## the gas-phase reaction GeH2Et2 → GeH2Et + Et
a collision-limit estimate on r2SCAN-D4//PBE0-D3(BJ) results
remark: not checked against measurements
maximum possible log10 k∞ at 200 °C, k∞ in s⁻¹: -11.2
maximum possible log10 k∞ at 300 °C, k∞ in s⁻¹: -5.7
maximum possible log10 k∞ at 400 °C, k∞ in s⁻¹: -1.8

## gas-phase reaction SbH2(SMe) → SbH2 + SMe
a collision-limit estimate on ωB97M-V//PBE0-D3(BJ) results
remark: not checked against measurements
maximum possible log10 k∞ at 200 °C, k∞ in s⁻¹: -7.4
maximum possible log10 k∞ at 300 °C, k∞ in s⁻¹: -3.1
maximum possible log10 k∞ at 400 °C, k∞ in s⁻¹: 0.0

## the gas-phase reaction InMe2(Me-amd) → InMe2 + Me-amd, Me-amd: N,N'-dimethylacetamidinato
a collision-limit estimate on r2SCAN-D4//PBE0-D3(BJ) results
remark: not checked against measurements
maximum possible log10 k∞ at 200 °C, k∞ in s⁻¹: -16.4
maximum possible log10 k∞ at 300 °C, k∞ in s⁻¹: -10.1
maximum possible log10 k∞ at 400 °C, k∞ in s⁻¹: -5.6

## the gas-phase reaction Ti(NMe2)2(OH)2 → Ti(NMe2)(OH)2 + NMe2
a collision-limit estimate on ωB97M(2)//PBE0-D3(BJ) results
remark: not checked against measurements
maximum possible log10 k∞ at 200 °C, k∞ in s⁻¹: -14.4
maximum possible log10 k∞ at 300 °C, k∞ in s⁻¹: -8.5
maximum possible log10 k∞ at 400 °C, k∞ in s⁻¹: -4.3